{"compound": "SrGa5", "space_group": "P6/mmm", "method": "MACE-MPA-0 (machine-learned potential)", "lowest zone-centre optic mode frequency (negative when imaginary) [1/cm]": 43.91}
{"compound": "LaFe2Ge2", "space_group": "I4/mmm", "method": "r2SCAN meta-GGA", "theoretical density [g/cm³]": 7.657, "⟨d_NN⟩ [angstrom]": 2.510, "a-axis lattice constant [angstrom]": 4.122, "c [angstrom]": 10.11, "⟨d_NN⟩ (Fe site, 4-fold coordination) [angstrom]": 2.323, "lab value": "a = 4.11, c = 10.581 Å (CeAl2Ga2 type)"}
{"compound": "NiWSe4", "space_group": "P2/c", "method": "AM05", "remark": "doubtful: it includes the strain energy of another functional's geometry", "formation energy [eV/atom]": -0.18}
{"compound": "NaZnCl3", "space_group": "R-3", "system": "in the NaMnCl3 lattice", "method": "HSE06 hybrid DFT", "calculated E_gap [eV]": 5.35}
{"compound": "NiPt5Cu4Ga2", "space_group": "C2/m", "method": "DFT-LDA", "density of states N(E) averaged over approximately E_F ± 0.4 eV [states/eV per atom]": 0.460}
{"compound": "TiGe2O6", "space_group": "P-31m", "method": "DFT (PBEsol)", "hole effective mass (harmonic mean over directions) [m_0]": 1.026, "Voigt–Reuss–Hill shear modulus [GPa]": 138.3, "Young's modulus E in the Hill approximation [GPa]": 346.7, "stiffness matrix element C11 [GPa]": 431.5, "stiffness matrix element C12 [GPa]": 170.2}
{"compound": "LaSc2NS2", "space_group": "P-3m1", "method": "HSE06 hybrid DFT", "lowest zone-centre optic mode frequency (negative when imaginary) [1/cm]": 107.7}
{"compound": "Zn3Ga2Se6", "space_group": "R3", "system": "uniaxial [0001] strain of +2%, laterally clamped", "method": "r2SCAN meta-GGA", "E(ε) − E(0) [meV atom⁻¹]": 3.125, "uniaxial stress (+ tensile, − compressive) [GPa]": 2.051}